Computed values

r2SCAN meta-GGA gives PtAuIn4 (P4/mmm) a calculated density of 10.39 g/cm^3, an energy above the lowest-energy combination of other phases of 1 meV/atom, a crystal binding energy relative to isolated atoms of 3.58 eV/atom and a total DOS at the Fermi energy of 0.33 per eV per atom.

r2SCAN meta-GGA gives Ho2OsGe2 (C2/m) a calculated density of 10.90 g/cm^3, an energy above the lowest-energy combination of other phases of -4 meV/atom and a total DOS at the Fermi energy of 0.42 per eV per atom.